According to MACE-MPA-0 (machine-learned potential), SrCaLa2Rh in P4/mmm (remark: without LO-TO splitting) has a maximum zone-center phonon frequency (no LO-TO splitting) of 177 1/cm.